First-principles data

- H3O⁺-assisted scission of the Hf–O bond of Hf(OH)3–OZr(OH)3, a cluster model of doped or mixed HfO2, by HF in aqueous solution, reactants plus 3 explicit H2O, preformed etchant complex conc. 1 M, incoming group attaches to the metal first: PBE0-D3(BJ)/SMD//B3LYP-D4 (remark: this method missed its lab check; the metal has fewer neighbors than in many solids, so may react far more easily than its film; the metal may hold too few waters; ωB97M-V's barriers on metals are below measured ones; forms with a further bridge, which can be much lower, were left out) log10 k (Eyring, per bond, k in s⁻¹, 25 °C, 1 M preassociated etchant) 2.2
- wet-etch step in which aqueous H3O⁺ breaks the Si-Cl bond of Si(SiH3)3-Cl (a model cluster for silicon previously etched with a halogen) by acid hydrolysis, 6 extra explicit H2O, [etchant] = 1 M, direct route, no adduct: r2SCAN-D4/SMD//B3LYP-D4 (remark: this method missed its lab check; the change with temperature is unreliable; probably too high, as the hydronium must stay beside the bond) log10 of the per-bond transition state theory rate in s⁻¹ at 80 °C in 1 M etchant 4.4, log10 of the per-bond transition state theory rate in s⁻¹ at 160 °C in 1 M etchant 4.2
- Al-P bond breaking by HCl(aq) in AlP modeled as an Al(OH)2(H2O)-PH2 cluster, reactants plus 3 explicit H2O, preformed etchant complex conc. 1 M, incoming group attaches to the metal first: LC-ωPBE-D3(BJ)/SMD//B3LYP-D4 (remark: this method missed its lab check; the change with temperature is unreliable; the metal has fewer neighbors than in many solids, so may react far more easily than its film; the metal may hold too few waters; ωB97M-V's barriers on metals are below measured ones) log10 k (Eyring, per bond, k in s⁻¹, 80 °C, 1 M preassociated etchant) 6.9
- the aqueous cleavage of the Si-O bond of Si(OH)2F-OSiH3 (a cluster model of SiO2) by H3PO4, no further explicit waters, etchant at 1 mol/L, associative path: LC-ωPBE-D3(BJ)/SMD//B3LYP-D4 (remark: this method missed its lab check; the change with temperature is unreliable) log10 of the per-bond transition state theory rate in s⁻¹ at 80 °C in 1 M etchant 3.1, log10 of the per-bond transition state theory rate in s⁻¹ at 160 °C in 1 M etchant 3.2